Compound  Symmetry  System  Method  Result
stannic selenide  -  freestanding sheet, -1.2% uniaxial strain in its plane, at right angles to a shortest lattice vector  PET-OMat-S (machine-learned potential)  energy relative to the unstrained cell 1.000 meV/atom; uniaxial stress, positive in tension -0.625 N/m
orthorhombic ordered Cd0.25Zn0.75O  Amm2, No. 38  +1% biaxial strain in the (001) plane, other dimensions held  PET-OMAD-S (machine-learned potential)  energy relative to the unstrained cell 2.122 meV/atom; mean in-plane stress, positive in tension 2.589 GPa